## zircon-type hafnium silicate, Sb_Hf center, charge -1, atom: Sb with 8 O at 2.24 to 2.42 Å, part of the defect
r2SCAN meta-GGA results
Bader charge of Sb (ground state): 2.18 e

## reduced-density amorphous InGaZnO4 (ρ = 5.24 g cm⁻³), O atom (bonded to 2 In and 1 Ga; to 3 In and 1 Ga without the defect; 3.05 Å from the defect) at an O vacancy (charge 0; the missing O was bonded to 1 In, 2 Ga and 1 Zn; nearest metals Zn at 1.7 Å, Ga at 1.8 Å, Ga at 1.9 Å, In at 2.5 Å and Zn at 3.7 Å)
r2SCAN meta-GGA results
remark: such values missed their lab check; a learned potential made the glass; the sign means little, as η is near 1
quadrupole coupling C_Q of ¹⁷O: 4.39 MHz
field-gradient asymmetry η: 0.91

## Co(0001) (clean surface), Cl atom (bonded to Mo) of intact adsorbed MoCl5, adsorption density 1.19 nm⁻²
r2SCAN ΔSCF on r2SCAN+rVV10 geometries results
remark: not checked against measurements; at best metastable, as a reacted form is lower
initial-state part of the Cl 2p3/2 shift (relative to Cl bonded to H in gaseous HCl, after adding the adsorbate-free surface's work function): -0.85 eV

## isolated neutral Sr–Xe atom pair, lowest potential curve found, separated-atom asymptote set to zero
scalar-relativistic LDA results
remark: not checked against measurements
interaction energy (0.8 Å apart): 617.6 eV
interaction energy (0.9 Å apart): 396.8 eV
interaction energy (1 Å apart): 267.6 eV
interaction energy (1.1 Å apart): 186.4 eV
interaction energy (1.2 Å apart): 132.1 eV
interaction energy (1.3 Å apart): 94.24 eV